Task: estimate the MACE-MPA-0 (machine-learned potential) result for SnCu3O4 (space group Amm2, orthorhombic).
Answer: energy difference ΔE with respect to the I-42m ordered configuration 32.48 meV/atom